{"formula": "(010)-oriented triclinic BaSn2Te3 surface", "sg": "P-1", "case": "7.0 Å film", "xc": "DFT-LDA", "theoretical Eg [eV]": 0.57}
{"formula": "LaAuS2", "sg": "C2/m", "case": "(010) surface, 6.9 Å film", "xc": "HSE03", "theoretical direct band gap [eV]": 2.209}
{"formula": "tetragonal Ti3Ta2NbRu6", "sg": "I4mm", "case": "neutral titanium on the ruthenium site (site 2 of 3), 24-atom cell", "xc": "r2SCAN-L", "mean density of states in a window of roughly ±0.4 eV centred on EF [states/eV per atom]": 0.703}
{"formula": "tetragonal Ti2VCN2", "sg": "I4/mmm", "case": "neutral nitrogen on the carbon site, 30-atom cell", "xc": "r²SCAN", "average outward displacement of the defect's nearest neighbors [angstrom]": 0.040, "max. displacement of host atoms [angstrom]": 0.092}
{"formula": "orthorhombic NbMo11Al4", "sg": "Amm2", "case": "cadmium substituting for aluminum (next to 11 Mo and 1 Nb), 1 in 8", "xc": "HSE", "mean density of states in a window of roughly ±0.4 eV centred on EF [states/eV per atom]": 0.305}
{"formula": "monoclinic Mg9LaY2", "sg": "C2/m", "case": "neutral magnesium on the yttrium site, 36-atom cell, from the pure elements", "xc": "r²SCAN", "E_form [eV]": 0.46}
{"formula": "monoclinic Cr2Ga2Se3S3", "sg": "Cm", "xc": "r²SCAN", "remark": "doubtful: it includes the strain energy of another functional's geometry", "formation enthalpy [eV atom⁻¹]": -0.84}
{"formula": "(101)-oriented tetragonal BaIn2Te4 surface", "sg": "P4/nbm", "case": "13.6 Å film", "xc": "DFT-LDA", "ionization energy [eV]": 5.45}
{"formula": "SnGeSe2", "case": "As substituting for Se (next to 2 Ge and 1 Sn) in a sheet, 1 in 16", "xc": "GGA-PBEsol", "ΔE_sub [eV]": 1.24}
{"formula": "monoclinic Sb2AsS2", "sg": "C2/m", "case": "rhodium substituting for antimony (3-fold site), 1 in 12", "xc": "DFT-LDA", "remark": "doubtful: it includes the strain energy of another functional's geometry", "ΔE_sub [eV]": 0.70}
{"formula": "Zr2PtPdAl2", "sg": "P-6m2", "xc": "HSE", "mean density of states in a window of roughly ±0.4 eV centred on EF [states/eV per atom]": 0.501}
{"formula": "cubic Mn2CoAl", "sg": "F-43m", "case": "tin substituting for cobalt, 1 in 8", "xc": "GGA-PBEsol", "remark": "doubtful", "theoretical energy gap between occupied and unoccupied states [eV]": 0.000}
{"formula": "cubic CaTcF6", "sg": "Fm-3m", "case": "neutral calcium vacancy defect, 32-atom cell", "xc": "GGA-PBEsol", "remark": "doubtful: the average over energy may be far from the value at the Fermi level itself, and can even change the other way", "mean density of states in a window of roughly ±0.4 eV centred on EF [states/eV per atom]": 1.047}
{"formula": "(110)-oriented monoclinic Pd8Zn2Sb surface", "sg": "C2/m", "case": "3.9 Å film", "xc": "HSE", "remark": "doubtful: it includes the strain energy of another functional's geometry", "surface formation energy [J m-2]": 1.44}
{"formula": "tetragonal Nb3B2", "sg": "P4/mbm", "case": "nitrogen substituting for boron, 1 in 12", "xc": "HSE", "mean density of states in a window of roughly ±0.4 eV centred on EF [states/eV per atom]": 0.226}
{"formula": "Mg6Ga5N", "sg": "R-3c", "xc": "HSE", "mean density of states in a window of roughly ±0.4 eV centred on EF [states/eV per atom]": 0.237}
{"formula": "hexagonal CaPtGe", "sg": "P-62m", "xc": "rev-vdW-DF2", "mean density of states in a window of roughly ±0.2 eV centred on EF [states/eV per atom]": 0.430}
{"formula": "Mg3Pt7", "case": "(100)-oriented film, about 14 Å thick ({110} on the underlying cubic axes)", "xc": "r²SCAN", "work function Φ [eV]": 4.11}
{"formula": "monoclinic PdSnSe4", "sg": "C2/m", "case": "arsenic substituting for selenium (next to 2 Pd and 1 Sn), 1 in 24", "xc": "rVV10", "ΔE_sub [eV]": 0.65}
{"formula": "tetragonal V3Mn2Co", "sg": "P4/mmm", "xc": "SOGGA", "mean density of states in a window of roughly ±0.4 eV centred on EF [states/eV per atom]": 0.842, "spin polarization near EF [%]": 29.32, "largest local magnetic moment (spin contribution) [μ_B]": 1.211}
{"formula": "(001)-oriented orthorhombic W2Cr surface", "sg": "Cmcm", "case": "10.9 Å film", "xc": "GGA-PBEsol", "work function Φ [eV]": 4.87}
{"formula": "Mg2ScZn", "sg": "I4/mmm", "case": "Ta substituting for Sc, 1 in 10", "xc": "r2SCAN+D3(BJ)-ATM", "remark": "doubtful", "ΔE_sub [eV]": 1.71}
{"formula": "Ag3Cu2Al3", "sg": "P3m1", "case": "neutral Cu-on-Al antisite (next to 3 Ag and 9 Al), 32-atom cell, from the pure elements", "xc": "WC", "remark": "doubtful: it includes the strain energy of another functional's geometry", "E_form [eV]": -0.12}
{"formula": "tetragonal MgPd5Te", "sg": "P4/mmm", "case": "chlorine substituting for tellurium, 1 in 4", "xc": "GGA-PBEsol", "ΔE_sub [eV]": 1.91}